DFT results

NbRh$_2$Zn intermetallic [I4/mmm], +1.8% shear strain between [001] and [110] by GGA-PBEsol => DOS within ~0.2 eV of E$_F$ 0.381 states/eV per atom, average Fermi velocity 5.667 10⁵ m/s, elastic strain energy 1.605 meV per atom, shearing stress 1.977 GPa
V$_4$GaGeC$_2$ [P-6m2] by AM05 => DOS within ~0.2 eV of E$_F$ 0.540 states/eV per atom
Nb$_2$Au intermetallic [I4/mcm] by revTPSS => DOS within ~0.2 eV of E$_F$ 0.955 states/eV per atom
RuCoCuAl intermetallic [P4mm], +4.5% shear strain between [001] and [110] by GGA-PBEsol => DOS within ~0.2 eV of E$_F$ 1.172 states/eV per atom, average Fermi velocity 2.570 10⁵ m/s, spin polarization near E$_F$ -38.91 %, largest single-site spin moment (m$_{max}$) 1.051 Bohr magnetons, elastic strain energy 11.59 meV per atom, shearing stress 6.840 GPa
cobalt platinum nickel silicide (CoPtNi$_2$Si$_4$) [Pm] by MS2 => DOS within ~0.2 eV of E$_F$ 0.260 states/eV per atom
Co$_2$AgCuAl$_6$ intermetallic [P3m1], at 12 GPa by SCAN => DOS within ~0.2 eV of E$_F$ 0.318 states/eV per atom
USiS [P4/nmm] by LDA => DOS within ~0.2 eV of E$_F$ 1.655 states/eV per atom, spin polarization near E$_F$ 46.77 %, largest single-site spin moment (m$_{max}$) 1.178 Bohr magnetons
Zr$_3$PtNiCuAl$_3$ [P-6] by GGA-PBEsol => DOS within ~0.2 eV of E$_F$ 0.521 states/eV per atom, G$_{VRH}$ 65.31 GPa, E$_{Hill}$ 170.9 GPa, single-crystal elastic constant C11 228.9 GPa, single-crystal elastic constant C12 84.92 GPa, single-crystal elastic constant C13 132.1 GPa
platinum nickel germanide (PtNi$_2$Ge$_4$) [R-3m], -2.4% biaxial strain in the (0001) plane by GGA-PBEsol => DOS within ~0.2 eV of E$_F$ 0.350 states/eV per atom, elastic strain energy 15.96 meV per atom, mean in-plane stress σ$_∥$ (positive = tensile) -7.104 GPa
BaYCu$_2$Sn$_2$ intermetallic [P-3m1] by vdW-DF-cx => DOS within ~0.2 eV of E$_F$ 0.443 states/eV per atom
mercury(II) sulfide [Pm-3m], on the lattice of PbS by HSE06 => DOS within ~0.2 eV of E$_F$ 0.608 states/eV per atom, average Fermi velocity 7.223 10⁵ m/s
neptunium [P4/nmm], +2% biaxial strain in the (001) plane by revTPSS => DOS within ~0.2 eV of E$_F$ 2.403 states/eV per atom, average Fermi velocity 1.911 10⁵ m/s